First-principles data

According to r2SCAN, an O atom (bonded to 3 In and 1 Ga; 3.04 Å from the defect) (the higher in shift of 2 such) at an O vacancy holding one H (charge +1; as H on metal; the missing O was bonded to 2 Ga and 1 Zn; nearest metals Ga at 1.8 Å, Ga at 2.1 Å, Zn at 2.7 Å, In at 3.6 Å and In at 3.9 Å) in low-density amorphous InGaZnO4 (5.24 g/cm³) (remark: not checked against measurements; a learned potential made the glass; without the cell's charged background, about 0.2 eV higher per unit of positive charge; with the core hole its sign may differ) has an O 1s XPS binding energy shift (initial-state approximation) referenced to the mean of all O sites in the defect-free film of 0.70 eV and an initial-state oxygen 1s core-electron binding energy minus that of the same atom without the defect of 0.35 eV.